First-principles data

AgAl3 (P2/c) by PBEsol => electrical resistivity at 300 K 7.0 μΩ-cm
CaZn3Ge (I4mm) by r²SCAN (remark: doubtful: it relaxed to a cell whose proportions differ from the given one's by over 8%) => electrical resistivity at 300 K 13.8 μΩ-cm
fluorite-type cobalt disilicide, +1% (001) biaxial strain by r²SCAN => electrical resistivity at 300 K 9.3 μΩ-cm; vs experimental value: unstrained CoSi2 (Fm-3m): resistivity = 15 μΩ cm (single crystal, 298 K, high residual resistivity from defects)
Mg5InSi (P4/mmm) by PBEsol => electrical resistivity at 300 K 11.4 μΩ-cm
CaPd2PSi (I4mm), using the CaPd2PAs cell parameters by r²SCAN => electrical resistivity at 300 K 31.3 μΩ-cm
Mg6CuZn (I4/mmm) by r²SCAN => electrical resistivity at 300 K 6.4 μΩ-cm
BaAuZnGe2 (I4mm) by r²SCAN => electrical resistivity at 300 K 29.7 μΩ-cm
Nb4AuC2S (P-6m2) by r²SCAN => electrical resistivity at 300 K 46.5 μΩ-cm